DFT results

BLYP predicts that A15 Ti₃Pt (shear strain of +4.5% between the [001] and [110] directions) has an average DOS within approximately ±0.2 eV of the Fermi level of 1.359 states/eV per atom, a strain energy Es of 3.995 meV per atom and a stress in shear of 1.886 GPa.